First-principles data

Within optB86b-vdW, R-stacked bilayer WSe₂ sliding from the AbA BcB to the AbA CaC configuration (2 GPa pressure applied perpendicular to the layers, first letter is the lowest site, anion sites in capitals) (remark: not checked against measurements) is found to have a lattice constant (fixed at the monolayer value) of 3.297 Å, an electrostatic potential step change (top − bottom, in vacuum) of 153.1 mV, a switchable vertical polarization in 2D (half the absolute difference in areal dipole density between the two states) of 0.678 pC/m, a second-order 2D elastic constant C11 of a single sheet of 125.7 N/m and a second-order 2D elastic constant C12 of a single sheet of 22.8 N/m. Within rev-vdW-DF2, a 4-layer MoSe₂ slab with an AbA-CaC-AcA-CbC stacking sequence (stacking written from the bottom layer up, anion sites capitalized) (remark: not checked against measurements) is found to have a lattice constant (fixed at the monolayer value) of 3.294 Å, a per-interface interlayer cohesive energy of 22.72 meV/Å², a potential step ΔV (upper minus lower vacuum) of 0.0 mV and a perpendicular 2D polarization P_⊥ (positive from bottom to top) of 0.000 pC/m. Within DFT (LDA), a 4-layer stack of BN in Ab Bc Cb Ac stacking (stacking written from the bottom layer up, anion sites capitalized) (remark: not checked against measurements) is found to have a lattice constant (fixed at the monolayer value) of 2.489 Å, a potential step ΔV (upper minus lower vacuum) of 0.0 mV and a perpendicular 2D polarization P_⊥ (positive from bottom to top) of 0.000 pC/m. Within rev-vdW-DF2, a bilayer of α-In2Se3-type Ga2Se3 (fourfold side down) sliding from AbBcA BaAcB to AbBcA CbBaC stacking (stacking written from the bottom layer up, anion sites capitalized) (remark: not checked against measurements) is found to have a lattice constant (fixed at the monolayer value) of 3.808 Å. Within DFT (r2SCAN), single-layer α-In₂Se₃ (subjected to +1% biaxial strain, after structural optimization of a polar input geometry, tetracoordinate metal beneath hexacoordinate metal) (remark: not checked against measurements) is found to have a unit cell length a of 4.093 Å, a geometric thickness (between the outermost planes of atomic centers) of 6.69 Å, a height of the middle anion above the metals' mean of 0.420 Å, a perpendicular 2D polarization P_⊥ (positive from bottom to top) of -11.71 pC/m, an electrostatic potential difference (top vacuum minus bottom vacuum) of -1.322 V and a mean in-plane 2D stress (positive if tensile) of 0.98 N/m. monolayer MoS₂ sandwiched between two WS₂ monolayers with the bottom-to-top stacking sequence AbA CaC AcA (sites labeled bottom to top, uppercase for anions and lowercase for cations, strained to the same lattice parameter) was studied in r²SCAN+rVV10 (remark: not checked against measurements), where its unit cell length a equals 3.173 Å, its in-plane strain ε_xx = ε_yy of the WS₂ layer equals -0.02 %, its in-plane strain ε_xx = ε_yy of the MoS₂ layer equals 0.05 %, its per-interface interlayer cohesive energy equals 22.16 meV/Å², its potential step ΔV (upper minus lower vacuum) equals 54.0 mV and its perpendicular 2D polarization P_⊥ (positive from bottom to top) equals 0.478 pC/m. Within r²SCAN+rVV10, 3L WSe₂/MoSe₂/WSe₂ (AbA BcB CbC, bottom → top) (sites labeled bottom to top, uppercase for anions and lowercase for cations, strained to the same lattice parameter) (remark: not checked against measurements) is found to have a unit cell length a of 3.303 Å, an in-plane strain ε_xx = ε_yy of the WSe₂ layer of -0.01 %, an in-plane strain ε_xx = ε_yy of the MoSe₂ layer of 0.02 %, a per-interface interlayer cohesive energy of 21.95 meV/Å², a potential step ΔV (upper minus lower vacuum) of -48.8 mV and a perpendicular 2D polarization P_⊥ (positive from bottom to top) of -0.432 pC/m. a parallel bilayer of H-WTe2 on H-MoTe2 sliding from AbA BcB to AbA CaC stacking (sites lettered from the bottom, anions in capitals, strained to a common lattice) was studied in DFT (LDA) (remark: not checked against measurements), where its unit cell length a equals 3.470 Å, its electrostatic potential step change (top − bottom, in vacuum) equals 136.2 mV, its switchable vertical polarization in 2D (half the absolute difference in areal dipole density between the two states) equals 0.603 pC/m, its energy barrier along the sliding pathway from the AbA CaC-stacked structure equals 27.31 meV per unit cell, its energy barrier per unit area for sliding out of AbA CaC stacking equals 2.620 meV/Å² and its sliding barrier (out of AbA BcB stacking) equals 23.83 meV per unit cell. Within optB86b-vdW, a 5-layer stack of MoS2 in AbA BcB CbC BcB CaC stacking (stacking written from the bottom layer up, anion sites capitalized) (remark: not checked against measurements) is found to have a lattice constant (fixed at the monolayer value) of 3.161 Å, a per-interface interlayer cohesive energy of 25.28 meV/Å², a potential step ΔV (upper minus lower vacuum) of -118.3 mV and a perpendicular 2D polarization P_⊥ (positive from bottom to top) of -1.047 pC/m. Within DFT (LDA), a parallel H-MoTe₂ bilayer switching from AbA BcB to AbA CaC stacking by interlayer sliding (1 GPa pressure applied perpendicular to the layers, first letter is the lowest site, anion sites in capitals) (remark: not checked against measurements) is found to have a lattice constant (fixed at the monolayer value) of 3.465 Å, an electrostatic potential step change (top − bottom, in vacuum) of 169.6 mV, a switchable vertical polarization in 2D (half the absolute difference in areal dipole density between the two states) of 0.751 pC/m, an energy barrier to lateral sliding of the layers of 37.77 meV per unit cell, a sliding energy barrier per unit area of 3.633 meV/Å² and an interlayer shear strength of 926 MPa. a bilayer of GaSe-type In2SSe (Se-In-In-S from the bottom) on InSe sliding from AbbA BccB to AbbA CaaC stacking (sites labeled bottom to top, uppercase for anions and lowercase for cations, strained to the same lattice parameter) was studied in r²SCAN+rVV10 (remark: not checked against measurements), where its unit cell length a equals 3.966 Å, its in-plane strain ε_xx = ε_yy of the InSe layer equals -0.97 %, its biaxial strain of the GaSe-type In2SSe (Se-In-In-S from the bottom) layer equals 0.93 %, its magnitude of the electrostatic potential step across a lone GaSe-type In2SSe layer on this lattice equals 0.169 V, its electrostatic potential step change (top − bottom, in vacuum) equals 9.1 mV and its switchable vertical polarization in 2D (half the absolute difference in areal dipole density between the two states) equals 0.040 pC/m. Within optB86b-vdW, a 3-layer stack of MoSi2N4 in AbBcBbA BcCaCcB AbBcBbA stacking (sites lettered from the bottom, anions in capitals) (remark: not checked against measurements) is found to have a lattice constant (fixed at the monolayer value) of 2.903 Å, a per-interface interlayer cohesive energy of 26.86 meV/Å², a potential step ΔV (upper minus lower vacuum) of 0.0 mV and a perpendicular 2D polarization P_⊥ (positive from bottom to top) of 0.000 pC/m. an antiparallel PtS₂ homobilayer switching from AbC AcB to AbC BaC stacking by interlayer sliding (2 GPa pressure applied perpendicular to the layers, first letter is the lowest site, anion sites in capitals) was studied in rev-vdW-DF2 (remark: not checked against measurements), where its lattice constant (fixed at the monolayer value) equals 3.547 Å, its electrostatic potential step change (top − bottom, in vacuum) equals -274.0 mV, its switchable vertical polarization in 2D (half the absolute difference in areal dipole density between the two states) equals 1.213 pC/m, its second-order 2D elastic constant C11 of a single sheet equals 86.3 N/m and its second-order 2D elastic constant C12 of a single sheet equals 23.8 N/m. a bilayer of α-In2Se3-type Ga2S3 (fourfold side down) sliding from AbBcA BaAcB to AbBcA CbBaC stacking (stacking written from the bottom layer up, anion sites capitalized) was studied in DFT (LDA) (remark: not checked against measurements), where its lattice constant (fixed at the monolayer value) equals 3.554 Å, its electrostatic potential step change (top − bottom, in vacuum) equals -49.1 mV, its switchable vertical polarization in 2D (half the absolute difference in areal dipole density between the two states) equals 0.217 pC/m and its peak interlayer shear stress (out of AbBcA BaAcB stacking) equals 335 MPa. Within DFT (PBEsol), an α-In₂Se₃-type In₂S₃ monolayer (subjected to -2% biaxial strain, after structural optimization of a polar input geometry, tetracoordinate metal beneath hexacoordinate metal) (remark: not checked against measurements; another form is lower than the polar one) is found to have a unit cell length a of 3.784 Å, a geometric thickness (between the outermost planes of atomic centers) of 6.46 Å, a height of the middle anion above the metals' mean of 0.378 Å, a perpendicular 2D polarization P_⊥ (positive from bottom to top) of -13.51 pC/m, an electrostatic potential difference (top vacuum minus bottom vacuum) of -1.526 V and a mean in-plane 2D stress (positive if tensile) of -2.38 N/m. Within DFT (LDA), a parallel bilayer of HfS2 sliding from AbC AbC to AbC BcA stacking (stacking written from the bottom layer up, anion sites capitalized) (remark: not checked against measurements) is found to have a lattice constant (fixed at the monolayer value) of 3.564 Å, a sliding barrier (out of AbC AbC stacking) of 37.35 meV per unit cell, a sliding barrier per area (out of AbC AbC stacking) of 3.395 meV/Å², a sliding barrier (out of AbC BcA stacking) of 0.91 meV per unit cell and a peak interlayer shear stress (out of AbC AbC stacking) of 594 MPa. Within optB86b-vdW, a 4-monolayer-thick WS₂ film stacked AbA/BcB/CbC/BcB from bottom to top (stacking written from the bottom layer up, anion sites capitalized) (remark: not checked against measurements) is found to have a lattice constant (fixed at the monolayer value) of 3.168 Å, a per-interface interlayer cohesive energy of 25.26 meV/Å², a potential step ΔV (upper minus lower vacuum) of -57.7 mV and a perpendicular 2D polarization P_⊥ (positive from bottom to top) of -0.511 pC/m. a 3-layer stack of GaS in AbbA CaaC AccA stacking (stacking written from the bottom layer up, anion sites capitalized) was studied in DFT (LDA) (remark: not checked against measurements), where its lattice constant (fixed at the monolayer value) equals 3.532 Å, its potential step ΔV (upper minus lower vacuum) equals 23.2 mV and its perpendicular 2D polarization P_⊥ (positive from bottom to top) equals 0.205 pC/m. a 3-layer stack of WSi2N4 in AbBcBbA BcCaCcB AbBcBbA stacking (stacking written from the bottom layer up, anion sites capitalized) was studied in optB86b-vdW (remark: not checked against measurements), where its lattice constant (fixed at the monolayer value) equals 2.908 Å, its per-interface interlayer cohesive energy equals 27.48 meV/Å², its potential step ΔV (upper minus lower vacuum) equals 0.0 mV and its perpendicular 2D polarization P_⊥ (positive from bottom to top) equals 0.000 pC/m. Within optB86b-vdW, a bilayer of WSSe (Se-W-S from the bottom) on MoSSe (S-Mo-Se from the bottom) sliding from AbA BcB to AbA CaC stacking (sites labeled bottom to top, uppercase for anions and lowercase for cations, strained to the same lattice parameter) (remark: not checked against measurements) is found to have a unit cell length a of 3.229 Å, an electrostatic potential step change (top − bottom, in vacuum) of 74.0 mV and a switchable vertical polarization in 2D (half the absolute difference in areal dipole density between the two states) of 0.328 pC/m. a 4-layer stack of GaSe in AbbA BccB AbbA BccB stacking (stacking written from the bottom layer up, anion sites capitalized) was studied in DFT (LDA) (remark: not checked against measurements), where its lattice constant (fixed at the monolayer value) equals 3.706 Å, its potential step ΔV (upper minus lower vacuum) equals -30.6 mV and its perpendicular 2D polarization P_⊥ (positive from bottom to top) equals -0.271 pC/m. Within r²SCAN+rVV10, a bilayer of H-MoSTe (Te-Mo-S from the bottom) on WSe2 sliding from AbA BcB to AbA CaC stacking (sites lettered from the bottom, anions in capitals, strained to a common lattice) (remark: not checked against measurements) is found to have a unit cell length a of 3.325 Å, an in-plane strain ε_xx = ε_yy of the WSe₂ layer of 0.66 %, a biaxial strain of the H-MoSTe (Te-Mo-S from the bottom) layer of -0.74 %, a magnitude of the electrostatic potential step across a lone H-MoSTe layer on this lattice of 1.536 V, an electrostatic potential step change (top − bottom, in vacuum) of 67.3 mV and a switchable vertical polarization in 2D (half the absolute difference in areal dipole density between the two states) of 0.298 pC/m. a one-layer-thick CuInP₂S₆ sheet with a CuInP₂S₆-type crystal structure (with -2% strain applied biaxially, initialized polar and then relaxed, upward dipole) was studied in DFT (PBEsol) (remark: not checked against measurements), where its unit cell length a equals 5.927 Å, its geometric thickness (between the outermost planes of atomic centers) equals 3.39 Å, its perpendicular 2D polarization P_⊥ (positive from bottom to top) equals 3.620 pC/m, its electrostatic potential difference (top vacuum minus bottom vacuum) equals 0.409 V and its mean in-plane 2D stress (positive if tensile) equals -2.11 N/m. Within DFT (LDA), a bilayer of WSSe (Se-W-S from the bottom) on MoSe2 sliding from AbA BcB to AbA CaC stacking (sites labeled bottom to top, uppercase for anions and lowercase for cations, strained to the same lattice parameter) (remark: not checked against measurements) is found to have a unit cell length a of 3.216 Å, an electrostatic potential step change (top − bottom, in vacuum) of 117.4 mV, a switchable vertical polarization in 2D (half the absolute difference in areal dipole density between the two states) of 0.520 pC/m, an energy barrier along the sliding pathway from the AbA CaC-stacked structure of 19.24 meV per unit cell, an energy barrier per unit area for sliding out of AbA CaC stacking of 2.148 meV/Å² and a sliding barrier (out of AbA BcB stacking) of 16.80 meV per unit cell.